Computed values

Mg3Zn5O8 (space group Imm2), +1.5% biaxial strain in the (010) plane, other dimensions held | CHGNet 0.3.0+D3(BJ) (machine-learned potential) | energy relative to the unstrained cell 4.392 meV/atom | mean in-plane stress, positive in tension 3.662 GPa
Cu3Ni (space group Pmmm, #47), under biaxial strain of -2.4% in the (001) plane | GGA-PBE | lattice constant a 2.489 Å | lattice constant b 3.491 Å | lattice constant c 5.237 Å | density 9.098 g/cm³ | mean distance to the nearest neighbour 2.489 Å | shortest distance from Cu to its first shell of neighbours 2.489 Å
Pb2AsTaO6 (space group Amm2) | GGA-PBE | calculated band gap 0.8 eV
Al2GaScSb4 (space group Cm, #8) | GGA-PBE | hole mass (harmonic mean over directions) 0.358 m_e
MgGeO2 (space group C2/m, #12) | HSE06@PBE | calculated band gap 3.4 eV
CdSeMoO6, 2D sheet, strained +3% along both in-plane axes | GGA-PBEsol | ionization energy 8.4 eV
Li2TaNbSe6 (space group P4/m) | GGA-PBEsol | volume 22 Å³/atom
VK3O3 (space group P213, #198) | PBE+U | formation energy -1.9 eV/atom
SnNiAg2 (space group Pm, #6) | r²SCAN | volume 17 Å³/atom
ordered Mo0.375W0.625N (space group P-3m1, #164) | LDA (remark: doubtful: it includes the strain energy of another functional's geometry) | energy relative to the Cm order 6.565 meV/atom
ReWS4 (space group P-6m2), on the lattice of TaWS4 | GGA-PBE | density of states within about 0.2 eV of the Fermi level 0.472 states/eV per atom | spin polarisation near the Fermi level 20.96 % | largest spin moment on one atom 0.445 μB
WSe3 (space group P-421m) | SCAN (remark: doubtful: it includes the strain energy of another functional's geometry) | formation energy 0.0 eV/atom
ordered Ge0.5Si0.5O2 (space group P63, #173), at 6 GPa | rigid-ion Morse (force field) | volume 16 Å³/atom
ordered Hf0.5Zr0.5O2 (space group I41/a, #88) | SevenNet-l3i5+D3(BJ) (machine-learned potential) | bulk modulus 178 GPa
stannite HgCu2GeS4 (space group I-42m, #121), under biaxial strain of +1.5% in the (001) plane | SevenNet-0+D3(BJ) (machine-learned potential) (remark: without LO-TO splitting) | highest zone-center phonon frequency 348 cm-1
PdO (space group Fm-3m, #225) | GGA-PBE (remark: doubtful: a missing or small moment may come from starting with too little spin, or none) | energy relative to the P42/mmc structure 465.4 meV/atom